Computed values

r2SCAN run on triclinic Ga27As25N2 (space group P1, triclinic) finished: formation energy = -0.41 eV atom⁻¹